Simulation summary

## MgMnRh2 (space group R-3m)
PBEsol+DMFT results
largest long-lived d-shell local moment in the paramagnetic state: 3.732 μB
largest instantaneous d-electron local moment: 3.875 μB

## MnPtCo3Ni3 (space group Amm2), +1% biaxial strain in the (010) plane
PBEsol+DMFT results
largest long-lived d-shell local moment in the paramagnetic state: 3.353 μB
largest instantaneous d-electron local moment: 3.558 μB

## MnFe4Pt15 (space group P4/mmm)
PBEsol+DMFT results
largest long-lived d-shell local moment in the paramagnetic state: 4.021 μB
largest instantaneous d-electron local moment: 4.118 μB

## NaRuO3 (space group R-3m)
PBEsol+DMFT results
largest long-lived d-shell local moment in the paramagnetic state: 0.292 μB
largest instantaneous d-electron local moment: 1.614 μB
mass enhancement m*/m: 1.273

## D019 WCo3, +2.4% biaxial strain in the (0001) plane
PBEsol+DMFT results
largest long-lived d-shell local moment in the paramagnetic state: 0.226 μB
largest instantaneous d-electron local moment: 1.465 μB
mass enhancement m*/m: 1.512

## Ta3MoN2 (space group P3m1)
PBEsol+DMFT results
largest long-lived d-shell local moment in the paramagnetic state: 0.152 μB
largest instantaneous d-electron local moment: 1.778 μB
mass enhancement m*/m: 1.063

## ScNi2 (space group Fd-3m)
PBEsol+DMFT results
largest long-lived d-shell local moment in the paramagnetic state: 0.050 μB
largest instantaneous d-electron local moment: 1.018 μB
mass enhancement m*/m: 1.238

## ZrCrSb (space group Pnma), +0.8% uniaxial strain along [010]
PBEsol+DMFT results
largest long-lived d-shell local moment in the paramagnetic state: 3.574 μB
largest instantaneous d-electron local moment: 3.817 μB

## La2Ni3MnSn4 (space group P-4m2)
PBEsol+DMFT results
remark: not the ground state
largest long-lived d-shell local moment in the paramagnetic state: 3.507 μB
largest instantaneous d-electron local moment: 3.651 μB

## Nd2MnReSn2 (space group P-4m2), at 3 GPa
PBEsol+DMFT results
largest long-lived d-shell local moment in the paramagnetic state: 3.107 μB
largest instantaneous d-electron local moment: 3.348 μB

## Ti4RhCo3 (space group P4/mmm), on the lattice of Sc4RhCo3
PBEsol+DMFT results
largest long-lived d-shell local moment in the paramagnetic state: 0.731 μB
largest instantaneous d-electron local moment: 1.641 μB
mass enhancement m*/m: 1.911

## MnFe3 (space group Pmma), +1.5% uniaxial strain along [100]
PBEsol+DMFT results
largest long-lived d-shell local moment in the paramagnetic state: 1.639 μB
largest instantaneous d-electron local moment: 2.519 μB

## ZrVI6 (space group P-31m)
PBEsol+DMFT results
largest long-lived d-shell local moment in the paramagnetic state: 3.002 μB
largest instantaneous d-electron local moment: 3.145 μB

## Ti4NbCo5 (space group P4/mmm), -1.6% biaxial strain in the (100) plane
PBEsol+DMFT results
largest long-lived d-shell local moment in the paramagnetic state: 0.406 μB
largest instantaneous d-electron local moment: 1.752 μB
mass enhancement m*/m: 1.484

## Co4Cu5 (space group I4/mmm)
PBEsol+DMFT results
largest long-lived d-shell local moment in the paramagnetic state: 0.914 μB
largest instantaneous d-electron local moment: 1.612 μB
mass enhancement m*/m: 2.500

## Ni4Cu5Al3 (space group P3m1)
PBEsol+DMFT results
largest long-lived d-shell local moment in the paramagnetic state: 0.095 μB
largest instantaneous d-electron local moment: 0.993 μB
mass enhancement m*/m: 1.246

## ZrMnRh2 (space group P4/mmm)
PBEsol+DMFT results
largest long-lived d-shell local moment in the paramagnetic state: 3.909 μB
largest instantaneous d-electron local moment: 4.015 μB

## CrFeIr2 (space group Pmmm), +2% biaxial strain in the (001) plane
PBEsol+DMFT results
largest long-lived d-shell local moment in the paramagnetic state: 1.573 μB
largest instantaneous d-electron local moment: 2.300 μB
mass enhancement m*/m: 2.445

## TaCo2Ni (space group I-4m2), +4.5% shear strain between [100] and [001]
PBEsol+DMFT results
largest long-lived d-shell local moment in the paramagnetic state: 0.501 μB
largest instantaneous d-electron local moment: 1.489 μB
mass enhancement m*/m: 1.734

## RuCo5Cu2 (space group P-6m2), +3.38% shear strain between [11-20] and [0001]
PBEsol+DMFT results
largest long-lived d-shell local moment in the paramagnetic state: 0.805 μB
largest instantaneous d-electron local moment: 1.614 μB
mass enhancement m*/m: 2.034

## Nb2SnVS8 (space group Pmm2)
PBEsol+DMFT results
largest long-lived d-shell local moment in the paramagnetic state: 0.911 μB
largest instantaneous d-electron local moment: 1.964 μB
mass enhancement m*/m: 1.588

## TiRhCoPb (space group R3m)
PBEsol+DMFT results
largest long-lived d-shell local moment in the paramagnetic state: 1.107 μB
largest instantaneous d-electron local moment: 1.605 μB

## Sc3FeSn (space group Pm-3m)
PBEsol+DMFT results
largest long-lived d-shell local moment in the paramagnetic state: 0.111 μB
largest instantaneous d-electron local moment: 1.619 μB
mass enhancement m*/m: 1.067

## beta′-TaRu, -0.5% biaxial strain in the (100) plane
PBEsol+DMFT results
largest long-lived d-shell local moment in the paramagnetic state: 0.125 μB
largest instantaneous d-electron local moment: 1.500 μB
mass enhancement m*/m: 1.076